Computed values

| Formula | Space group | Functional | Remark | Result |
|---|---|---|---|---|
| Nb₄InC₃ | P6₃/mmc | DFT (r2SCAN) | - | principal EFG component Vzz at the In site -21.8 ×10²¹ V/m²; EFG asymmetry parameter η at the In site 0.00; magnitude of CQ(In) 406 MHz; highest In NQR frequency 67.7 MHz |
| ThGaAl | P6̄m2 | DFT (r2SCAN) | - | thorium 6d density of states at the Fermi energy per eV per thorium atom 0.24; thorium 5f density of states at the Fermi energy per eV per thorium atom 0.13; gallium 4s density of states at the Fermi energy per eV per gallium atom 0.015; gallium 4p density of states at the Fermi energy per eV per gallium atom 0.051; aluminum 3p density of states at the Fermi energy per eV per aluminum atom 0.074 |
| Hf3NiRu2GaAl2 | Amm2 | DFT (r2SCAN) | - | principal EFG component Vzz at the Al site 1.01 ×10²¹ V/m²; EFG asymmetry parameter η at the Al site 0.04; magnitude of CQ(Al) 3.59 MHz; highest Al NQR frequency 1.08 MHz |
| CePd2Al8 | C2/m | DFT (r2SCAN) | - | V/N 18 Å³ per atom |
| Y2Pd6B | Fm-3m | DFT (r2SCAN) | - | ħω_p (intraband, unscreened) 2.20 eV; lowest bulk plasmon energy 10.79 eV; solar-weighted absorptance of an optically thick sample 46 %; visible light transmittance of a 10 nm film 26 %; average interband ε₂ between 800 and 2500 nm 36 |
| Ta₃NbRu | C2/m | DFT (r2SCAN) | - | E_form -0.2 eV per atom |
| Ba₃SnTeS₄ | Cmcm | r2SCAN+rVV10 | - | hole effective mass along the a axis 0.48 mₑ; effective hole mass parallel to b 3.3 mₑ; effective hole mass along the crystallographic c axis 26 mₑ |
| FrRbSO₄ | P3m1 | DFT (r2SCAN) | - | V/N 20 Å³ per atom |
| La₂Pd₄AuAl₃ | P4̄m2 | DFT (r2SCAN) | - | V/N 20 Å³ per atom |
| Mg | P63/mmc | DFT (r2SCAN) | - | hyperbolic window width 0.00 eV; average interband ε₂ between 800 and 2500 nm 76 |
| Mg₂ZnSi | Amm2 | DFT (r2SCAN) | - | 3d-projected electron count per Zn site in the occupied bands 10; centroid of the occupied Zn 3d PDOS (EF = 0) -7.60 eV; 3p-projected electron count per Si site in the occupied bands 4.2; centroid of the occupied Si 3p PDOS (EF = 0) -2.70 eV |
| Y₂RhCu₃Ge₄ | P4̄m2 | DFT (r2SCAN) | - | E_form -0.6 eV per atom |
| ScZnAlSn | Pmmm | DFT (r2SCAN) | metallic, and in good metals electrons carry most of the heat | K/G 1.72; compressional wave velocity 4.99 km s⁻¹; shear sound velocity 2.85 km s⁻¹; average elastic wave velocity vm 3.17 km s⁻¹; Debye characteristic temperature 356 K; κ_min 0.85 W/(m K) |
| C₃H₉AlCl₃P | P2₁/m | hybrid DFT (HSE06) | - | calculated smallest direct gap 7.16 eV; calculated band gap in the presence of spin-orbit coupling 6.78 eV |
| NiIrSi₂ | Pmc2₁ | DFT (r2SCAN) | - | CIE L* 73; CIE 1976 a* coordinate 2; b* 0.00; CIELAB chroma C* 2 |
| Ti₅Pt₆Al | Cmmm | DFT (r2SCAN) | - | bare plasma frequency ωpl 3.68 eV; r.m.s. Fermi speed 3.75 ×10⁵ m/s; product of resistivity and mean free path 14.9 ×10⁻¹⁶ Ω m²; lowest free-carrier plasma energy 3.65 eV; max. plasma freq. 3.74 eV; best-axis ρλ 13.8 ×10⁻¹⁶ Ω m² |
| LiGaH₄ (lithium gallium hydride) | Cmcm | DFT (r2SCAN) | - | shortest Ga–H distance 1.57 Å; shortest Li–H distance 1.94 Å |
| C12H24Ca2N6NiO24 | P-1 | r2SCAN+U+rVV10 | - | valence-band effective DOS at 300 K 5.7e+20 cm⁻³; spacing between the uppermost valence band and the next one of like spin 0.22 eV; absolute energy difference between the majority- and minority-spin VBMs 0.74 eV |
| K₃Co(CN)₆ | P2₁/c | DFT (r2SCAN) | - | 3p-projected electron count per K site in the occupied bands 6.0; band center ε_3p − E_VBM of occupied K states -11.04 eV; 3d-projected electron count per Co site in the occupied bands 7.6; band center ε_3d − E_VBM of occupied Co states -1.53 eV; 2p-projected electron count per C site in the occupied bands 2.5; band center ε_2p − E_VBM of occupied C states -2.74 eV |
| FrTcF₆ | R3̄m | DFT (r2SCAN) | - | volume magnetization μ0M 0.15 T |
| NaInGa2Cl8 | P-3 | r2SCAN+rVV10 | - | principal EFG component Vzz at the Na site -0.24 ×10²¹ V/m²; EFG asymmetry parameter η at the Na site 0.00; magnitude of CQ(Na) 0.601 MHz; highest Na NQR frequency 0.301 MHz; principal EFG component Vzz at the In site -0.055 ×10²¹ V/m²; EFG asymmetry parameter η at the In site 0.00 |
| Tl₂Ba₂PbCu₂O₈ | I4/mmm | DFT (r2SCAN) | - | E_form -1.4 eV per atom |
| Na₃Li₂NpO₆ | C2/m | DFT (r2SCAN) | - | mean atoms-in-molecules (AIM) charge on Na 0.87 e; mean atoms-in-molecules (AIM) charge on Li 0.91 e; mean atoms-in-molecules (AIM) charge on Np 2.85 e; mean atoms-in-molecules (AIM) charge on O -1.21 e |
| C₇H₆ClNO | P2₁/c | r2SCAN+rVV10 | - | 2p-projected electron count per C site in the occupied bands 2.8; band center ε_2p − E_VBM of occupied C states -4.78 eV; 1s-projected electron count per H site in the occupied bands 0.7; band center ε_1s − E_VBM of occupied H states -5.99 eV; 2p-projected electron count per O site in the occupied bands 4.5; band center ε_2p − E_VBM of occupied O states -4.56 eV |